DFT results

Si substituting for Ni at the metastable form of the coincidence interface of Si-terminated NiSi2(111) with N-terminated TiN(111), antisite areal density 1/0.88 nm⁻², 7:12 coincidence-site supercell, twisted by 10.9°, with -2.8% and -2.8% strain on TiN by DFT (r2SCAN) (remark: not checked against measurements; an idealized interface, with no sites tried inside the TiN; the clean interface may be only metastable; the conductor would break within itself first; the fracture surfaces are metastable) => free-surface segregation energy from a substitutional site in bulk NiSi2 (negative if bound) (antisite atom on the TiN fracture surface) -3.35 eV